DFT results

With HSE06@PBE, we obtain for AlY₃O₆ (No. 146) (at 6 GPa) a calculated Eg^dir of 6.518 eV. Calculations on In2GaAl5N8 (Cm) with DD-r2SCANH yield a calculated Eg^dir of 3.911 eV.